DFT results

Pt/Au(111) (single adatom, 3% biaxial tensile strain) was studied in transition-state theory on PBEsol with r2SCAN+rVV10's prefactor (remark: not checked against measurements), where its hop frequency per pathway in the easiest direction at 25 °C equals 3.7e+08 s⁻¹, its hop frequency per pathway in the easiest direction at 100 °C equals 2.2e+09 s⁻¹, its hop frequency per pathway in the easiest direction at 250 °C equals 1.6e+10 s⁻¹ and its hop frequency per pathway in the easiest direction at 400 °C equals 5e+10 s⁻¹.

Within transition-state theory on PBEsol with r2SCAN+rVV10's prefactor, an Al monomer on Nb(110) (remark: the same calculation in r2SCAN+rVV10 missed its lab check on barriers) is found to have a hop frequency per pathway in the easiest direction at 25 °C of 3.3e+07 s⁻¹, a hop frequency per pathway in the easiest direction at 100 °C of 3.5e+08 s⁻¹, a hop frequency per pathway in the easiest direction at 250 °C of 5e+09 s⁻¹ and a hop frequency per pathway in the easiest direction at 400 °C of 2.2e+10 s⁻¹.

an Au adatom on bare TaC(100) was studied in transition-state theory on RPBE with r2SCAN+rVV10's prefactor (remark: the same calculation in r2SCAN+rVV10 missed its lab check on barriers), where its hop frequency per pathway in the easiest direction at 25 °C equals 4.2e+10 s⁻¹.

Within transition-state theory on RPBE, a Ni monomer on Zn(0001) (remark: the same calculation in r2SCAN+rVV10 missed its lab check on barriers; the adatom is partly embedded, or the surface buckles under it; the prefactor is assumed, and may be tenfold off; only a scale, as the barrier is under 3 kT) is found to have a hop frequency per pathway in the easiest direction at 250 °C of 1e+12 s⁻¹ and a hop frequency per pathway in the easiest direction at 400 °C of 2.2e+12 s⁻¹.

Within transition-state theory on PBEsol with r2SCAN+rVV10's prefactor, a Zr monomer on Ta(110) (remark: the same calculation in r2SCAN+rVV10 missed its lab check on barriers) is found to have a hop frequency per pathway in the easiest direction at 25 °C of 5.1e+07 s⁻¹, a hop frequency per pathway in the easiest direction at 100 °C of 4.3e+08 s⁻¹, a hop frequency per pathway in the easiest direction at 250 °C of 4.9e+09 s⁻¹ and a hop frequency per pathway in the easiest direction at 400 °C of 1.9e+10 s⁻¹.

Within transition-state theory on RPBE with r2SCAN+rVV10's prefactor, a single Ga adatom on Cu(100) (remark: the same calculation in r2SCAN+rVV10 missed its lab check on barriers) is found to have a hop frequency per pathway in the easiest direction at 25 °C of 1.5e+07 s⁻¹, a hop frequency per pathway in the easiest direction at 100 °C of 1.9e+08 s⁻¹, a hop frequency per pathway in the easiest direction at 250 °C of 3.3e+09 s⁻¹ and a hop frequency per pathway in the easiest direction at 400 °C of 1.6e+10 s⁻¹.

Within transition-state theory on r2SCAN+rVV10, Mo/Al(111) (single adatom, 1.5% biaxial tensile strain) (remark: not checked against measurements; functionals disagree on its spin; only a scale, as the barrier is under 3 kT) is found to have a hop frequency per pathway in the easiest direction at 250 °C of 2.9e+11 s⁻¹ and a hop frequency per pathway in the easiest direction at 400 °C of 5.1e+11 s⁻¹.

a single Co adatom on monolayer h-BN under 1.5% of biaxial tension was studied in transition-state theory on r2SCAN+rVV10 (remark: this method missed its lab check on barriers), where its hop frequency per pathway in the easiest direction at 25 °C equals 1.3e+10 s⁻¹, its hop frequency per pathway in the easiest direction at 100 °C equals 4e+10 s⁻¹ and its hop frequency per pathway in the easiest direction at 250 °C equals 1.4e+11 s⁻¹.

a single Ag adatom on Ir(111) under 1.5% of biaxial tension was studied in transition-state theory on PBEsol with r2SCAN+rVV10's prefactor (remark: not checked against measurements; only a scale, as the barrier is under 3 kT), where its hop frequency per pathway in the easiest direction at 250 °C equals 8.7e+10 s⁻¹ and its hop frequency per pathway in the easiest direction at 400 °C equals 1.6e+11 s⁻¹.

Within transition-state theory on RPBE with r2SCAN+rVV10's prefactor, a single Co adatom on Mo(110) with Bi in a quarter of its top layer (remark: not checked against measurements; the adatom is metastable, as it's lower once it enters or rearranges the surface; functionals disagree on its spin; the added element's arrangement is assumed) is found to have a hop frequency per pathway in the easiest direction at 25 °C of 2.2e-06 s⁻¹, a hop frequency per pathway in the easiest direction at 100 °C of 0.011 s⁻¹, a hop frequency per pathway in the easiest direction at 250 °C of 170 s⁻¹ and a hop frequency per pathway in the easiest direction at 400 °C of 37000 s⁻¹.

a Zn monomer on Hf(0001) was studied in transition-state theory on RPBE with PBEsol's prefactor (remark: the same calculation in r2SCAN+rVV10 missed its lab check on barriers; the slab's magnetism may be an artefact; only a scale, as the barrier is under 3 kT), where its hop frequency per pathway in the easiest direction at 400 °C equals 1.7e+11 s⁻¹.

a single Mg adatom on Pt(111) was studied in transition-state theory on r2SCAN+rVV10 (remark: this method missed its lab check on barriers; the program warned about an electronic state; only a scale, as the barrier is under 3 kT), where its hop frequency per pathway in the easiest direction at 400 °C equals 2.9e+11 s⁻¹.

a single Ag adatom on Ru(0001) under 3% of biaxial compression was studied in transition-state theory on PBEsol with r2SCAN+rVV10's prefactor (remark: not checked against measurements; only a scale, as the barrier is under 3 kT), where its hop frequency per pathway in the easiest direction at 25 °C equals 8.3e+10 s⁻¹, its hop frequency per pathway in the easiest direction at 100 °C equals 1.4e+11 s⁻¹, its hop frequency per pathway in the easiest direction at 250 °C equals 2.5e+11 s⁻¹ and its hop frequency per pathway in the easiest direction at 400 °C equals 3.5e+11 s⁻¹.

Within transition-state theory on r2SCAN+rVV10, a Ta monomer on Re(0001) (remark: this method missed its lab check on barriers; the prefactor is assumed, and may be tenfold off) is found to have a hop frequency per pathway in the easiest direction at 25 °C of 6.6e+08 s⁻¹, a hop frequency per pathway in the easiest direction at 100 °C of 5.2e+09 s⁻¹, a hop frequency per pathway in the easiest direction at 250 °C of 5.9e+10 s⁻¹ and a hop frequency per pathway in the easiest direction at 400 °C of 2.4e+11 s⁻¹.

Within transition-state theory on rev-vdW-DF2, an isolated Co adatom on θ-TaN (0001) whose next N sites are all taken by NH (remark: the same calculation in r2SCAN+rVV10 missed its lab check on barriers; an idealized termination) is found to have a hop frequency per pathway in the easiest direction at 25 °C of 1.3e-05 s⁻¹, a hop frequency per pathway in the easiest direction at 100 °C of 0.049 s⁻¹, a hop frequency per pathway in the easiest direction at 250 °C of 620 s⁻¹ and a hop frequency per pathway in the easiest direction at 400 °C of 120000 s⁻¹.